Calculated properties

formula	space group	method	states at the Fermi level per eV per atom of its element (Pd 4d)	states at the Fermi level per eV per atom of its element (In 5s)	states at the Fermi level per eV per atom of its element (In 5p)	states at the Fermi level per eV per atom of its element (Ge 4s)	states at the Fermi level per eV per atom of its element (Ge 4p)
PdInGe	F4̄3m	r2SCAN	0.14	0.044	0.23	0.044	0.45